Calculated properties

According to DFT (r2SCAN), neutral Va<sub>Sc</sub> in Co<sub>6</sub>Hf<sub>4</sub>Sc<sub>3</sub> (space group #83) has a total magnetic moment difference (cell with one vacancy minus perfect cell) of 0.24 Bohr magnetons.

According to DFT (r2SCAN), neutral Va<sub>C</sub> in V<sub>2</sub>TiC<sub>2</sub> (space group #70) has a total magnetic moment difference (cell with one vacancy minus perfect cell) of 0.00 Bohr magnetons.

According to DFT (r2SCAN), a neutral O vacancy in Ba2Ir3O8 (space group C2/m) has a total magnetic moment difference (cell with one vacancy minus perfect cell) of 0.00 Bohr magnetons.

According to r²SCAN+U+rVV10, a neutral O vacancy in Bi2CoO3(SO4) (space group Pbcm) has a total magnetic moment difference (cell with one vacancy minus perfect cell) of 0.00 Bohr magnetons.

According to DFT (r2SCAN), neutral Va<sub>O</sub> in V<sub>2</sub>SnO<sub>7</sub> (space group #4) has a total magnetic moment difference (cell with one vacancy minus perfect cell) of 2 Bohr magnetons.

At the r²SCAN+rVV10 level, neutral Va<sub>Al</sub> in SnAl<sub>4</sub>Te<sub>4</sub> (space group #82) shows a total magnetic moment difference (cell with one vacancy minus perfect cell) of 0.77 Bohr magnetons.

At the DFT (r2SCAN) level, neutral Va<sub>Se</sub> in Al<sub>5</sub>Mg<sub>3</sub>BiLa<sub>12</sub>Se<sub>27</sub> (space group #1) shows a total magnetic moment difference (cell with one vacancy minus perfect cell) of 0.00 Bohr magnetons.

At the DFT (r2SCAN) level, neutral Va<sub>Si</sub> in Be<sub>2</sub>GeSiN<sub>4</sub> (space group #82) shows a total magnetic moment difference (cell with one vacancy minus perfect cell) of 0.00 Bohr magnetons.

According to DFT (r2SCAN), neutral Va<sub>N</sub> in RbB<sub>4</sub>CN<sub>3</sub> (space group #194) has a total magnetic moment difference (cell with one vacancy minus perfect cell) of 0.98 Bohr magnetons.

At the r²SCAN+rVV10 level, neutral Va<sub>Te</sub> in TlHg<sub>5</sub>K<sub>9</sub>Te<sub>5</sub> (space group #84) shows a total magnetic moment difference (cell with one vacancy minus perfect cell) of 0.00 Bohr magnetons.

According to DFT (r2SCAN), a neutral O vacancy in AgAl31O48 (space group R3) has a total magnetic moment difference (cell with one vacancy minus perfect cell) of -2 Bohr magnetons.

At the r²SCAN+U level, neutral Va<sub>O</sub> in Ta<sub>2</sub>Ni<sub>2</sub>Mg<sub>2</sub>O<sub>9</sub> (space group #165) shows a total magnetic moment difference (cell with one vacancy minus perfect cell) of 0.00 Bohr magnetons.

According to r²SCAN+rVV10, neutral Va<sub>Te</sub> in HgBa<sub>2</sub>Na<sub>2</sub>Po<sub>2</sub>Te (space group #166) has a total magnetic moment difference (cell with one vacancy minus perfect cell) of 0.00 Bohr magnetons.

According to r²SCAN+rVV10, a neutral Pt vacancy in Pt2Bi5 (space group C2/c) has a total magnetic moment difference (cell with one vacancy minus perfect cell) of 0.00 Bohr magnetons.

At the r²SCAN+rVV10 level, neutral Va<sub>S</sub> in Cd<sub>2</sub>Ca<sub>6</sub>As<sub>2</sub>S<sub>5</sub> (space group #166) shows a total magnetic moment difference (cell with one vacancy minus perfect cell) of 0.00 Bohr magnetons.

According to r²SCAN+rVV10, neutral Va<sub>Se</sub> in Sc<sub>4</sub>Te<sub>4</sub>Se (space group #12) has a total magnetic moment difference (cell with one vacancy minus perfect cell) of 0.00 Bohr magnetons.